Calculated properties

amorphous InGaO_x (In/Ga = 1/2), O atom (bonded to 1 In and 2 Ga; 3.67 Å from the defect) at an O vacancy (charge +2; the missing O was bonded to 3 Ga; nearest metals Ga at 1.8 Å, Ga at 2.1 Å, Ga at 2.8 Å, In at 3.1 Å and Ga at 3.5 Å) | HSE06 on r2SCAN geometries (remark: such values missed their lab check; a learned potential made the glass) | C_Q (e²qQ/h) of ¹⁷O 4.96 MHz